Simulation summary

compound; system; functional; remark; minimum log10 ratio of the uptake rate on Ru(0001) to that on SiO2 at 150 °C; minimum log10 ratio of the uptake rate on Ru(0001) to that on SiO2 at 250 °C; orders of magnitude by which uptake on Ru(0001) is faster than on SiO2 at 150 °C, upper limit; orders of magnitude by which uptake on Ru(0001) is faster than on SiO2 at 250 °C, upper limit
clean Ru(0001) compared with amorphous SiO2 with an OH density of 4.1 nm⁻²; "initial uptake of (1-ethyl-1,4-cyclohexadiene)(ethylbenzene)ruthenium after the inhibitor (dimethylamino)trimethylsilane (100 Pa; a layer with a one-molecule gap in each cell wherever it stays), P_prec = 10 Pa"; transition-state theory on r2SCAN+rVV10 (no better than guessing on published processes); "this method missed its lab check on sticking probabilities; first steps on ideal surfaces, not a film's selectivity; one patch of a glass that a learned potential made; the limits are for a further step that takes 1 s or no time; the reference surface relaxed to a lower form; the slab has a lower form; this approach missed its lab check on selectivity; uptake on Ru(0001) may be too high; uptake on SiO2 is rough"; 9.7; 9.0; 19.6; 19.8